Calculated properties

## InGaZnO₄ with an amorphous structure, Zn atom (bonded to 4 O at 1.87 to 2.00 Å), defect-free quenched configuration #2
r2SCAN with semicore states results
remark: such values missed their lab check; a learned potential made the glass
quadrupole coupling C_Q of ⁶⁷Zn: -23.2 MHz